With r²SCAN, we obtain for hcp Ru(10-11) with a flat, clean surface (termination with d₁₂ = 0.34 Å as cut, surface area per cell 105 Å²) (remark: not checked against measurements) a fraction of reflected electrons with conserved in-plane wavevector of 1 and an electron interband reflection coefficient of 0.51.
With HSE06 (relaxed in HSE06), we obtain for the O2 interstitial in amorphous In-Ga oxide with a cation ratio of In:Ga = 1:2 (site beside a cavity, triplet O2 when q = 0, no metal–O bond at either end) (remark: a learned potential made the glass; not checked against measurements, and a related check on crystals missed; one site in one model) an effective correlation energy U of 0.84 eV.
With ωB97X-D3(BJ), we obtain for gaseous AsO2F (name: fluorodioxoarsenic) a central atom–ligand distance d(As–O) of 1.592 Å, a r(As-F) of 1.699 Å, an angle subtended at As by F and O of 111 degrees and a ∠O–As–O of 138 degrees.
With r²SCAN+rVV10, we obtain for the removal of one surface atom as Cu(g) on O adsorbed on clean Cu(111), coverage 4.6 nm⁻² (surface unit cell of 0.66 nm²) (remark: not checked against measurements; an upper bound) a ΔE_rem (minimum over sites found, any ligands supplied by the surface) of 5.24 eV.
With r²SCAN-D4//ωB97X-D3(BJ), we obtain for the gas-phase dissociative electron attachment e⁻ + Hf(OMe)4(CO) → Hf(OMe)3(CO) + OCH3⁻ (remark: not checked against measurements) a 0 K thermochemical limit for the reaction of 2.64 eV.
Calculations on a Ni substitutional on Ge (Ni_Ge) in GeSi3 (space group #115) (alloy with an ordered atomic arrangement) with DD-RSH-CAM (remark: a further charge may be stable; this method missed its lab check) yield an upper limit of the stable charge-state range of 0.00 e.
Calculations on a freestanding (011)-oriented monoclinic ZrO2 (P21/c) thin film with a thickness of 16 cation layers (zero adsorbate coverage) with one-shot HSE06 on r²SCAN+rVV10 orbitals and geometries (remark: not checked against measurements) yield a surface energy γ (mean of both faces) of 1.48 J/m^2 and a relative energy ΔE referenced to monoclinic P21/c bulk of 219.6 meV per cation.
Calculations on the product-complex minimum on the gas-phase potential energy surface for the protolysis GaF3 + HI → GaF2I + HF (spin multiplicity 1) with ωB97X-D3(BJ) yield a relative entropy at 298 K and 1 bar (vs. separated reactants) of -114.2 J/(mol K) and a Hirshfeld partial charge summed over the first reactant's atoms of -0.15 e.